At the harmonic transition-state theory on optB88-vdW//rev-vdW-DF2 level, CH2C_ads → CHC_ads + H_ads on silicon-terminated tetragonal MoSi2(112) (remark: the same calculation in rev-vdW-DF2 missed its lab check on barriers) shows a log10 of the backward rate constant in s⁻¹ (300 °C, per site at unit coverages) of -0.7.

According to harmonic transition-state theory on r2SCAN+rVV10//rev-vdW-DF2, the *MoO((CH3)3CN) → *Mo((CH3)3CN) + *O step on molybdenum (110) (remark: the same calculation in rev-vdW-DF2 missed its lab check on barriers; a bond is so stretched that an adsorbate may be little more than its pieces; a ligand is bound by another atom than usual; the saddle has no imaginary mode on a rigid slab; the barrier may be too low, as DFT didn't follow the whole path; an earlier saddle may be higher) has a log10 of the backward rate constant in s⁻¹ (300 °C, per site at unit coverages) of 7.8.

At the harmonic transition-state theory on optB88-vdW//rev-vdW-DF2 level, the elementary step H2* → 2H* on Ir(111) in the presence of 3.1 acac* per nm² (1.61 nm² cell, acac: acetylacetonate) (remark: the same calculation in rev-vdW-DF2 missed its lab check on clean surfaces' barriers; the layer rearranges into a lower form than its reference; the layer has a lower arrangement that the search missed; the search may have missed a lower arrangement of the layer; no saddle, as the path falls straight to the products) shows a log10 of the backward rate constant in s⁻¹ (300 °C, per site at unit coverages) of 8.1.

According to harmonic transition-state theory on r2SCAN+rVV10//rev-vdW-DF2, cyclo[CH(SiI2)CHCHCHCH]* → Cp(ads) + SiI2* on the Si-terminated (10-12) surface of NbSi2 (remark: the same calculation in rev-vdW-DF2 missed its lab check on barriers; the surface itself rearranges; further bonds break past the saddle) has a log10 of the backward rate constant in s⁻¹ (300 °C, per site at unit coverages) of 3.2.

At the harmonic transition-state theory on RPBE//rev-vdW-DF2 level, the reaction SiHI* → SiH* + I* on Co/Si-terminated CoSi(100) shows a log10 of the backward rate constant in s⁻¹ (300 °C, per site at unit coverages) of 11.1.

At the harmonic transition-state theory on r2SCAN+rVV10//rev-vdW-DF2 level, Al(CH3)2* + RhCl3* → Al(CH3)2Cl* + RhCl2* on RhAl(110) (Al/Rh termination) (remark: the same calculation in rev-vdW-DF2 missed its lab check on barriers; close to its periodic image, so may depend on the cell's size; no saddle, as the path falls straight to the products) shows a log10 of the backward rate constant in s⁻¹ (300 °C, per site at unit coverages) of 6.3.

According to harmonic transition-state theory on optB88-vdW//rev-vdW-DF2, dissociation of adsorbed SiBrI2 into SiBrI* and I* on Si-terminated TaSi2(10-12) (remark: the same calculation in rev-vdW-DF2 missed its lab check on barriers; the surface itself rearranges) has a log10 of the backward rate constant in s⁻¹ (300 °C, per site at unit coverages) of 8.8.

According to harmonic transition-state theory on RPBE//rev-vdW-DF2, the decomposition of chemisorbed or physisorbed CH3CH2CH3 to surface-bound CH3CH2CH2 and H on Al/Co-terminated CoAl(110) has a log10 of the backward rate constant in s⁻¹ (300 °C, per site at unit coverages) of 5.8 and a log10 of the reaction probability per collision from the gas (300 °C) of -12.1.

At the harmonic transition-state theory on optB88-vdW//rev-vdW-DF2 level, the surface reaction SiClI2* → SiI2* + Cl* on the Si-terminated PtSi(011) surface (axes b < a < c) (remark: the same calculation in rev-vdW-DF2 missed its lab check on barriers; an earlier saddle may be higher; further bonds break past the saddle) shows a log10 of the backward rate constant in s⁻¹ (300 °C, per site at unit coverages) of 10.7.

According to harmonic transition-state theory on rev-vdW-DF2, decomposition of adsorbed CH2CO to adsorbed CH2 and adsorbed CO on the Co(0001) surface (remark: this method missed its lab check on barriers) has a log10 of the backward rate constant in s⁻¹ (300 °C, per site at unit coverages) of 5.9 and a log10 of the reaction probability per collision from the gas (300 °C) of 0.0.

According to harmonic transition-state theory on rev-vdW-DF2, the surface reaction RuH2(PF3)_ads → RuH(PF3)_ads + H_ads on single-crystal Ru(0001) (remark: this method missed its lab check on barriers; a bond is so stretched that an adsorbate may be little more than its pieces; a ligand is bound by another atom than usual; the barrier may be too low, as DFT didn't follow the whole path) has a log10 of the backward rate constant in s⁻¹ (300 °C, per site at unit coverages) of 8.0.

At the harmonic transition-state theory on optB88-vdW//rev-vdW-DF2 level, C2H4* ⟶ 2 CH2* on tetragonal WSi2(112) with Si termination (remark: the same calculation in rev-vdW-DF2 missed its lab check on barriers; the surface itself rearranges) shows a log10 of the backward rate constant in s⁻¹ (300 °C, per site at unit coverages) of -0.5.